Simulation summary

- CaTm2Se4 [Pnma, #62]: HSE06 hybrid DFT (remark: 4f levels left out) theoretical least direct gap 1.98 eV, theoretical band gap with spin-orbit coupling 1.90 eV
- Zn4OS3 [P-43m]: HSE06 hybrid DFT theoretical least direct gap 2.29 eV
- MgB2C2 [Pnnm, #58]: HSE06 hybrid DFT theoretical least direct gap 2.62 eV
- LaInO3 [Pm-3m]: HSE06 hybrid DFT theoretical least direct gap 4.52 eV
- cadmium silicon phosphide chalcopyrite: r2SCAN meta-GGA theoretical least direct gap 1.61 eV [measured: smallest direct gap = 2.65 eV (298 K)]
- MgIn2SnN4 [I-42m, #121]: HSE06 hybrid DFT theoretical least direct gap 1.31 eV, theoretical band gap with spin-orbit coupling 1.30 eV
- CsHf2(AsO4)3 [R-3c, #167]: r2SCAN meta-GGA theoretical least direct gap 5.27 eV
- CsNaSe [P4/nmm, #129]: HSE06 hybrid DFT theoretical least direct gap 3.10 eV
- RbLiS [P4/nmm, #129]: HSE06 hybrid DFT theoretical least direct gap 3.91 eV, theoretical band gap with spin-orbit coupling 3.80 eV
- MnVOF5·4H2O [P1]: HSE06+D3 theoretical least direct gap 2.73 eV, density 2.66 g/cm³, energy above competing phases -2 meV/atom
- Cu2HgSiTe3S [Cm, #8]: HSE06 hybrid DFT theoretical least direct gap 0.91 eV, theoretical band gap with spin-orbit coupling 0.68 eV
- SnSO4 (stannous sulfate) [P-1, #2]: HSE06 hybrid DFT theoretical least direct gap 4.52 eV